DFT results

With r²SCAN, we obtain for rhombohedral TiWC<sub>2</sub> in R3m a magnetic moment of 0.00 μB per atom. Calculations on cubic Ni<sub>3</sub>PtN in Pm-3m with r²SCAN (remark: the magnetic order is undecided) yield a magnetic moment of 0.31 μB per atom. With r²SCAN, we obtain for orthorhombic Na<sub>2</sub>Tl<sub>5</sub>Ag<sub>3</sub>Mg<sub>2</sub>Hg<sub>2</sub>S<sub>14</sub> in C222 a magnetic moment of 0.00 μB per atom. With r²SCAN+rVV10, we obtain for Na3PoF in Pm-3m a magnetic moment of 0.00 μB per atom. Calculations on La2Sb2O7Cl2 in C2/m with r²SCAN yield a magnetic moment of 0.00 μB per atom. With r²SCAN, we obtain for LaNiSi in I41md a magnetic moment of 0.00 μB per atom. With r²SCAN, we obtain for orthorhombic Co<sub>3</sub>Ni<sub>4</sub>ZnGa<sub>4</sub> in Pmma (remark: the magnetic order is undecided) a magnetic moment of 0.44 μB per atom. Calculations on tetragonal ordered In<sub>0.25</sub>Al<sub>0.75</sub>N in I-42m with r²SCAN yield a magnetic moment of 0.00 μB per atom. With r²SCAN, we obtain for cubic Zr<sub>2</sub>TaGa in Fm-3m a magnetic moment of 0.18 μB per atom. With r²SCAN, we obtain for YRhGeO5 in Pbam a magnetic moment of 0.00 μB per atom. Calculations on Ta9C2N7 in R-3m with r²SCAN yield a magnetic moment of 0.00 μB per atom. Calculations on YAl2Si2 in P-3m1 with r²SCAN yield a magnetic moment of 0.00 μB per atom.